Formula  Method  Ga–F bond distance (reacting bond, first reactant) [Å]  MBO of the reacting Ga–F bond in reactant 1  Atomic charge of Ga in the first reactant from Hirshfeld population analysis [e]  d(Sn–Cl) of the reacting bond in the second reactant [Å]  MBO of the reacting Sn–Cl bond in reactant 2  q_Hirshfeld(Sn) in reactant 2 [e]
gas-phase ligand-exchange reaction GaF3 + SnCl4 → GaClF2 + SnCl3F  ωB97X-D3(BJ)  1.73  1.06  0.83  2.28  1.04  0.56